First-principles data

GaAl2As3 (C2221) / PBEsol+D3(BJ) (remark: doubtful) / electron effective mass: 0.32 m_e
monoclinic Na6AsPS8 (Pm, #6) / rVV10 (remark: doubtful) / electron effective mass: 0.63 m_e
monoclinic ScSb3Se4S2 (Pm, #6) / r2SCAN+D3(BJ) / electron effective mass: 0.33 m_e
cubic Ba2ZrPdO6 (Fm-3m, #225) / LDA (remark: doubtful) / electron effective mass: 0.39 m_e
hexagonal RbTaSe2 (P-6m2, #187) / SCAN+rVV10 / electron effective mass: 0.58 m_e
Fr4ZnAs2 (R-3m) / PBEsol (remark: doubtful: the gap is so narrow that the bands may be inverted) / electron effective mass: 0.19 m_e
AgCo2BO4 (I-42m) / HSE12 (remark: not the ground state) / electron effective mass: 0.37 m_e
tetragonal Rb2KIrCl6 (I4/m, #87) / HSE06 / electron effective mass: 0.93 m_e
tetragonal Rb2CdCl2Br2 (I4/mmm, #139) / WC / electron effective mass: 0.46 m_e
hexagonal SrZnOS (strontium zinc oxysulfide) (P63mc, #186) / PBEsol / electron effective mass: 0.24 m_e
triclinic SrAs2SeS3 (P1, #1) / MS-PBEl / electron effective mass: 0.45 m_e
monoclinic SnGe3SeTe3 (Pm, #6) / r2SCAN+rVV10 / electron effective mass: 0.21 m_e